Computed values

Th$_2$Tl (No. 140), (001) surface plane by r2SCAN -> surface energy 1.15 J/m2
ThFeIr$_2$ (No. 123), (221) surface plane by r2SCAN (remark: perhaps lowered by a distortion) -> surface energy 1.26 J/m2
Sc$_3$BO$_6$ (No. 36), (111) surface plane by r²SCAN+rVV10 -> surface energy 1.43 J/m2
HfMoN$_2$ (No. 62), (112) surface plane by r2SCAN -> surface energy 2.01 J/m2
pyrite-type MgTe$_2$ (No. 205), (100) surface plane by r²SCAN+rVV10 -> surface energy 0.41 J/m2
Ti6Pd7Al16 (Fm-3m), (331) surface by r²SCAN+rVV10 -> surface energy 1.93 J/m2
Ca$_3$Pd$_2$Ga$_9$ (No. 71), (012) surface plane by r²SCAN+rVV10 -> surface energy 1.18 J/m2
Zr4WMo7O32 (P1), (1-10) surface by r2SCAN -> surface energy 0.73 J/m2